Simulation summary

[DFT (r2SCAN)] tetragonal UFe2Si2 (I4/mmm): shear modulus = 37 GPa, Young's modulus = 100 GPa
[DFT (r2SCAN)] hexagonal Ca4Cu3Zn2P5 (P6_3/mmc): shear modulus = 55 GPa, Young's modulus = 134 GPa
[DFT (r2SCAN)] NaCoIn5 (P4/mmm): shear modulus = 27.3 GPa, Young's modulus = 69 GPa
[DFT (r2SCAN)] TiAs (P63/mmc): shear modulus = 79.4 GPa, Young's modulus = 197 GPa
[DFT (PBE)] tetragonal MgIn2Ga (P4/nmm): shear modulus = 7 GPa, Young's modulus = 19 GPa
[r2SCAN+rVV10] orthorhombic holmium oxychloride (Pmmn): shear modulus = 20 GPa, Young's modulus = 51 GPa
[DFT (PBE)] TaRuB (Pmma): shear modulus = 148 GPa, Young's modulus = 379 GPa
[r2SCAN+rVV10] LiTaOF4 (C2/c): shear modulus = 27 GPa, Young's modulus = 68 GPa
[r2SCAN+rVV10] triclinic Hg3ReO6 (P-1): shear modulus = 6.4 GPa, Young's modulus = 17.8 GPa
[DFT (r2SCAN)] trigonal LiIrTe2 (P-3m1): shear modulus = 36 GPa, Young's modulus = 88 GPa
[DFT (r2SCAN)] orthorhombic VCrB3 (Cmcm), without spin polarization: shear modulus = 250 GPa, Young's modulus = 589 GPa
[DFT (r2SCAN)] cubic tantalum monoxide (Pm-3m): shear modulus = 180 GPa, Young's modulus = 445 GPa